First-principles data

GaBAsBi in R3m; rev-vdW-DF2; volume per atom: 21.2 Å³/atom
SrGaSb in R3, in the SrSiSb lattice; HSE06; calculated band-gap energy: 0.00 eV
FeNbS4 in Pm; MS2 (remark: doubtful: it includes the strain energy of another functional's geometry); formation enthalpy: -0.70 eV per atom
Li2SmNd in Fm-3m; PBEsol; lattice parameter a: 7.654 Å; mass per unit volume: 4.570 g/cm3; ⟨dNN⟩: 3.314 Å
Ca3VSe4 in Pm-3m; PBEsol (remark: doubtful); maximum local spin moment: 2.620 μB
Na2LiBiO4 in P-6m2; PBEsol (remark: doubtful: it includes the strain energy of another functional's geometry); formation enthalpy: -1.11 eV per atom
Co3Cu3Cd2N2 in P-4m2; r2SCAN; density of states within about 0.2 eV of the Fermi energy: 0.368 states/eV per atom; spin polarization ratio near the Fermi energy: -49.12 %; maximum local spin moment: 1.219 μB
GaAs, biaxially strained by -1.5% in the (001) plane; GFN1-xTB (tight binding); elastic strain energy: 2.905 meV atom⁻¹; mean biaxial stress (tension positive): -1.324 GPa